| Formula | Space group | System | Method | Formation energy [eV per atom] |
|---|---|---|---|---|
| Na3Lu2In(P2S6)3 | C2 | no spin | r2SCAN+rVV10 | -0.9 |
| Mg3WN4 | Pmn21 | - | r2SCAN+rVV10 | -1.1 |
| orthorhombic Be2 Po1 Te1 | Pna2_1 | - | r2SCAN meta-GGA | -0.3 |
| orthorhombic Cu2 K1 S4 Ta1 | Ama2 | - | r2SCAN meta-GGA | -1.0 |
| hexagonal Pd1 Re3 | P6_3/mmc | spin-restricted | r2SCAN meta-GGA | -0.1 |
| rhombohedral ordered Ge0.5Si0.5Te | R3m | - | r2SCAN meta-GGA | 0.1 |
| rhombohedral In9 O1 Sn7 Te15 | R3m | - | r2SCAN+rVV10 | -0.3 |
| orthorhombic Ge3 Mn3 Ni1 | Pnma | - | r2SCAN meta-GGA | -0.2 |
| trigonal Mg1 Mn2 P2 | P-3m1 | - | r2SCAN meta-GGA | -0.7 |
| CsMg6Ti11Cd3ZnB30 | Cm | - | r2SCAN meta-GGA | -0.7 |
| cubic Cu6 Na1 O24 Ta8 | Pm-3 | - | r2SCAN meta-GGA | -2.4 |
| cubic Pd7 Sc1 | Fm-3m | - | r2SCAN meta-GGA | -0.5 |